Simulation summary

DFT (r2SCAN) run on Ga diffusion along the (10-11)[1-210] symmetric tilt grain boundary in hcp Ru (remark: this method missed its lab check) finished: Em(Ga_Ru–V_Ru) along [1-210] = 1.93 eV, Em(Ga_Ru–V_Ru) along [10-1-2] = 2.61 eV
r2SCAN ΔSCF on r2SCAN+rVV10 geometries run on Ir(111), with a quarter layer of O in fcc hollows (2×2), surface Ir atom (bonded to 9 Ir, and to Br of the adsorbate; 1.2 Å below the adsorbate-free surface's top heavy atom; one of 2 alike) beside intact adsorbed TiBr4, coverage 0.98 per nm² (remark: its lab check passed, but had no case like this; at best metastable, as a reacted form is lower; a bond of the surface opens) finished: binding energy of the Ir 4f7/2 photoemission line (zero at the Fermi level, calibrated using one measured line) = 60.43 eV, Ir 4f7/2 relative binding energy (substrate line set to zero) = -0.38 eV, ΔBE_initial(Ir 4f7/2) vs. substrate peak = -0.42 eV, Ir 4f7/2 final-state shift vs. the substrate line = 0.04 eV